Within r²SCAN, a (1 3 1) slab of V₂TiC₃ in C2/m, No. 12 is found to have a surface energy per unit area of 1.47 J/m2.
Zn₃Cs₂Se₄ in Ibam, No. 72 was studied in r²SCAN, where its bulk modulus K equals 27 GPa.
Within r2SCAN+rVV10, NaAlC₂N₄ in Pnma, No. 62 is found to have a shear modulus G of 22 GPa and a Young's modulus E of 57 GPa.
Within r²SCAN, CdAlSiAs3 in Cc is found to have a bulk modulus K of 70 GPa.
Be₃Pd₂B in P6₃/mmc, No. 194 was studied in r²SCAN, where its shear modulus G equals 67 GPa and its Young's modulus E equals 181 GPa.
Within r²SCAN, SnBiSbO₆ in P312, No. 149 is found to have a mass per unit volume of 7.34 g/cm3, an energy relative to the most stable decomposition products of 30 meV/atom and a cohesive energy of 4.40 eV per atom.
SnMgN₂ in R-3m, No. 166 (carriers: electrons) was studied in a thermal average over PBEsol's bands (fitted to HSE06's), where its conduction-band conductivity mass m*_σ based on HSE06 band energies equals 0.206 m0.
TiZr₄O₅ in P31m, No. 157 was studied in r2SCAN+U, where its highest magnetic moment on any atom equals 0.82 μ_B, its magnetization equals 0.00 T and its energy change from FM to the most stable non-FM ordering equals -96 meV per magnetic atom.
Within phonons alone in PBEsol, with the spins held in order, at 300 K, GaFe₂ in I4/mmm, No. 139 is found to have an electron-phonon resistivity ρ_e-ph at T = 300 K of 9.66 μΩ-cm and a phonon-limited electron MFP at 300 K of 12.7 nm.
Within r2SCAN+rVV10, the (001) surface of GeAs2S in Pmn21 is found to have a surface energy per unit area of 0.47 J/m2.
Within phonons alone in PBEsol, with the spins held in order, at 300 K, PtCo₇ in P-6m2, No. 187 is found to have an electron-phonon resistivity ρ_e-ph at T = 300 K of 4.11 μΩ-cm and a phonon-limited electron MFP at 300 K of 43.9 nm.
Al₂FeO₄ in I4₁/amd, No. 141 was studied in r2SCAN+U, with HSE06's ε∞, where its total (electronic + ionic) dielectric constant equals 11.2.